N1 Sn1 Zr3 (No. 63), P(N) defect, 1-in-6 replacement; N12; D(E) averaged from about 0.4 eV below to about 0.4 eV above E_F: 0.515 states/eV per atom
Y3Ru3Ga8 (C2/m); r²SCAN+SOC; D(E) averaged from about 0.4 eV below to about 0.4 eV above E_F: 0.490 states/eV per atom
NiCo2Ge2 (Pmma), As substituting for Ge (9-fold site), 1 in 12; r2SCAN meta-GGA; D(E) averaged from about 0.4 eV below to about 0.4 eV above E_F: 0.646 states/eV per atom
Ti6Rh7Al16 (Fm-3m); HSE06 hybrid DFT; D(E) averaged from about 0.4 eV below to about 0.4 eV above E_F: 0.400 states/eV per atom
Ir1 Ru2 Si3 (No. 123), V(Ir)× defect, 24-site supercell; optB88-vdW; D(E) averaged from about 0.4 eV below to about 0.4 eV above E_F: 0.268 states/eV per atom
Co1 Ge1 Ti1 (No. 36); r²SCAN-L; D(E) averaged from about 0.4 eV below to about 0.4 eV above E_F: 0.837 states/eV per atom
Ge4 Ni4 Ti1 Zr2 (No. 71); r2SCAN meta-GGA; D(E) averaged from about 0.4 eV below to about 0.4 eV above E_F: 0.444 states/eV per atom; ΔH_mix relative to Zr₃Ni₄Ge₄ (Immm) and Ti₃Ni₄Ge₄ (Immm): 15.57 meV atom⁻¹
TaFeGe (P-62m), Al substituting for Ge (next to 6 Fe and 3 Ta), 11.1% Al; GGA-PBEsol; D(E) averaged from about 0.4 eV below to about 0.4 eV above E_F: 0.594 states/eV per atom; spin polarisation near the Fermi level: -6.84 %; total magnetic moment per cell: 12.2 μB; largest local magnetic moment (spin contribution): 1.377 μB
B1 Fe2 Ni1 (No. 62); GGA-PBEsol; D(E) averaged from about 0.4 eV below to about 0.4 eV above E_F: 0.818 states/eV per atom; spin polarisation near the Fermi level: -21.12 %; largest local magnetic moment (spin contribution): 1.873 μB
C7 Hf5 Nb1 Ti1 (No. 8), Nb(Hf)× defect (site 5 of 5), 42-site supercell; r2SCAN meta-GGA; D(E) averaged from about 0.4 eV below to about 0.4 eV above E_F: 0.189 states/eV per atom
Ba4AsSe2 (Cmcm), Al substituting for As, 25% Al; r2SCAN meta-GGA; D(E) averaged from about 0.4 eV below to about 0.4 eV above E_F: 0.541 states/eV per atom
monoclinic Nb₆C₅, Hf(Nb) defect (site 1 of 2), 1-in-18 replacement; HSE06 hybrid DFT; D(E) averaged from about 0.4 eV below to about 0.4 eV above E_F: 0.269 states/eV per atom
Co2Pt2Ni3 (R-3m), Fe substituting for Ni (next to 6 Co and 6 Ni), 8.33% Fe; r2SCAN meta-GGA; D(E) averaged from about 0.4 eV below to about 0.4 eV above E_F: 0.945 states/eV per atom; spin polarisation near the Fermi level: -69.59 %; total magnetic moment per cell: 28.25 μB; largest local magnetic moment (spin contribution): 3.091 μB
Cr3 Cu1 Te8 Ti1 (No. 160); vdW-DF-C09; D(E) averaged from about 0.4 eV below to about 0.4 eV above E_F: 0.431 states/eV per atom; spin polarisation near the Fermi level: 37.33 %; largest local magnetic moment (spin contribution): 2.901 μB
Ba1 Ge1 Ni1 (No. 62); vdW-DF2; D(E) averaged from about 0.4 eV below to about 0.4 eV above E_F: 0.630 states/eV per atom
Ti10AuSb5 (C2), neutral Sb vacancy (next to 2 Au and 8 Ti), 32-atom cell; r2SCAN meta-GGA; D(E) averaged from about 0.4 eV below to about 0.4 eV above E_F: 0.978 states/eV per atom